Calculated properties

Mn3Co4Al(314) surface in I4/mmm, #139; r²SCAN; E_surf: 2.6 J m-2
KEr4Ge4 in Pnma, (001) surface; r²SCAN; E_surf: 0.8 J m-2
K2TiHF7 in P21/m, (012) surface; r²SCAN+U+rVV10; E_surf: 0.3 J m-2
Ta2Ga in I4/mcm, (321) surface; r²SCAN; E_surf: 2.8 J m-2
Ca3Zn(021) surface in Cmcm, #63; r²SCAN; E_surf: 0.6 J m-2
Ti2WPd in Fm-3m, (110) surface; r²SCAN; E_surf: 2.4 J m-2
MgCdZn2Te4(102) surface in I-4, #82; r²SCAN+rVV10; E_surf: 0.4 J m-2
α-molybdenum disilicide(001) surface; r²SCAN+rVV10; E_surf: 2.7 J m-2
RbTbCdTe3(130) surface in Cmcm, #63; r²SCAN+rVV10; E_surf: 0.4 J m-2
LaGaTeO6 in P312, (10-11) surface; r²SCAN (remark: may be polar); E_surf: 1.3 J m-2
Sr2SiS4 in P21/m, (10-1) surface; r²SCAN; E_surf: 0.3 J m-2
ErCd4(001) surface in Imma, #74; r²SCAN; E_surf: 0.8 J m-2
Sc2InS4(311) surface in Fd-3m, #227; r²SCAN; E_surf: 0.5 J m-2
cubic double perovskite barium zinc tungstate(110) surface; r²SCAN; E_surf: 1.0 J m-2
Mg2NiTa2O8 in C2/c, (001) surface; r²SCAN+U; E_surf: 1.3 J m-2
Zr2AlC MAX phase(10-10) surface; r²SCAN; E_surf: 1.7 J m-2
Hg3BeTe4(100) surface in P-43m, #215; r²SCAN+rVV10; E_surf: 0.3 J m-2
Sc2Si3(101) surface in Fdd2, #43; r²SCAN; E_surf: 1.3 J m-2
Sc3BO6(221) surface in Cmc21, #36; r²SCAN+rVV10; E_surf: 1.4 J m-2
La12Ni6Zn(321) surface in Im-3, #204, nonmagnetic calculation; r²SCAN (remark: perhaps lowered by a distortion); E_surf: 0.9 J m-2
Sc2Al3(331) surface in Fdd2, #43; r²SCAN; E_surf: 1.4 J m-2
K5ThF9(221) surface in Cmc21, #36; r²SCAN+rVV10 (remark: perhaps lowered by a distortion); E_surf: 0.5 J m-2
V3Mn3Si2(01-15) surface in R3m, #160; r²SCAN; E_surf: 2.4 J m-2
PrPS in Pnma, (101) surface; r²SCAN+rVV10; E_surf: 0.8 J m-2